Formula & Space group & Case & Functional & Remark & Result \\
\hline
intermetallic Zr8Cu2FeNi & P422 & under +3.6% shear between [001] and [110] & PBEsol & - & N(E) within ~0.4 eV of E_F 1.209 states/eV per atom; strain energy 1.950 meV atom⁻¹; τ 0.979 GPa \\
intermetallic PuIn2 & Cmmm & (100)-plane biaxial strain: +0.75% & r²SCAN & not the ground state; doubtful: it relaxed to a cell whose proportions differ from the given one's by over 8% & N(E) within ~0.4 eV of E_F 1.272 states/eV per atom; maximum spin magnetic moment on a single atom 5.340 Bohr magnetons; strain energy 0.815 meV atom⁻¹; mean in-plane stress (negative in compression) 0.691 GPa \\
LaTa2Fe3 & P4/mmm & spins alternating (100) planes & BEEF-vdW & - & N(E) within ~0.4 eV of E_F 0.854 states/eV per atom; maximum spin magnetic moment on a single atom 0.168 Bohr magnetons \\
nickel vanadium germanide Ni4V2Ge5 & Ibam & - & r²SCAN & - & N(E) within ~0.4 eV of E_F 0.638 states/eV per atom \\
W2MoSiC4 & P3m1 & (0001)-plane biaxial strain: -2% & HISS & - & N(E) within ~0.4 eV of E_F 0.351 states/eV per atom \\
Ru6Al4SiGe & C2/m & uniaxial strain ε = +1% along [100] & PBEsol & - & N(E) within ~0.4 eV of E_F 0.569 states/eV per atom; strain energy 1.269 meV atom⁻¹; stress along the uniaxial loading direction (positive for tension) 3.141 GPa \\
cubic perovskite PbMoO3 & - & - & WC & - & N(E) within ~0.4 eV of E_F 0.423 states/eV per atom \\
Mo & I4/mmm & - & LDA & - & N(E) within ~0.4 eV of E_F 0.954 states/eV per atom \\
zirconium nickel silicide Zr2NiSi & Pmmn & - & vdW-DF2 & - & N(E) within ~0.4 eV of E_F 0.943 states/eV per atom \\
hafnium tantalum vanadium oxide HfTa2VO8 & C222 & at a pressure of 6 GPa & r²SCAN & - & N(E) within ~0.4 eV of E_F 0.274 states/eV per atom; spin polarization P close to the Fermi level 81.75 %; maximum spin magnetic moment on a single atom 2.353 Bohr magnetons \\
tin platinum telluride SnPt3Te8 & P2/m & -4.5% biaxial (010) strain at constant perpendicular cell length & PBEsol & doubtful: it relaxed to a cell whose proportions differ from the given one's by over 8% & N(E) within ~0.4 eV of E_F 0.366 states/eV per atom; strain energy 54.58 meV atom⁻¹; mean in-plane stress (negative in compression) -8.779 GPa \\
intermetallic Pt3AuPd2Cu6 & I4mm & (100)-plane biaxial strain: +1.5% & PBEsol & doubtful: the average over energy may be far from the value at the Fermi level itself, and can even change the other way & N(E) within ~0.4 eV of E_F 0.820 states/eV per atom \\